Within PBEsol, theta-TaN (-3.6% biaxial strain in the (10-10) plane, other dimensions held) is found to have a density of states within about 0.2 eV of the Fermi level of 0.046 states/eV per atom, an energy relative to the unstrained cell of 87.71 meV/atom and a mean in-plane stress, positive in tension of -39.95 GPa. Ag7Ga2 (P-3m1) (-1% uniaxial strain along [0001]) was studied in r2SCAN, where its density of states within about 0.2 eV of the Fermi level equals 0.269 states/eV per atom, its energy relative to the unstrained cell equals 0.708 meV/atom and its uniaxial stress, positive in tension equals -1.105 GPa. Mo2As3 (molybdenum arsenide) (C2/m) (+0.8% biaxial strain in the (001) plane) was studied in r2SCAN, where its density of states within about 0.2 eV of the Fermi level equals 0.383 states/eV per atom, its energy relative to the unstrained cell equals 1.716 meV/atom and its mean in-plane stress, positive in tension equals 1.885 GPa. Within r2SCAN, TiCd3 intermetallic (Pmmn) is found to have a density of states within about 0.2 eV of the Fermi level of 0.879 states/eV per atom.